When Co₂Ni₉Zn (space group P4/mmm) is calculated with r2SCAN, the electronic density of states at the Fermi level N(EF) is 0.75 per eV per atom.
When Mn₂RuIr₆ (space group P-1) is calculated with r2SCAN, the electronic density of states at the Fermi level N(EF) is 0.93 per eV per atom.
We ran r2SCAN on TaNbPtAu (space group P4mm) and found that its electronic density of states at the Fermi level N(EF) is 1.03 per eV per atom.
We ran r2SCAN on Fe₃Al₂Ge (space group P6₃/mmc) and found that its electronic density of states at the Fermi level N(EF) is 0.33 per eV per atom.
We ran r2SCAN on Zr2InB2 (space group Cmmm) and found that its electronic density of states at the Fermi level N(EF) is 0.33 per eV per atom.
When SrLaAuIn (space group F-43m) is calculated with r2SCAN, the electronic density of states at the Fermi level N(EF) is 0.77 per eV per atom.
When CaAg₂Ga₂ (space group P4/nmm) is calculated with r2SCAN, the electronic density of states at the Fermi level N(EF) is 0.44 per eV per atom.
We ran r2SCAN on Sc₄AsSe₃ (space group Cmmm) and found that its electronic density of states at the Fermi level N(EF) is 0.52 per eV per atom.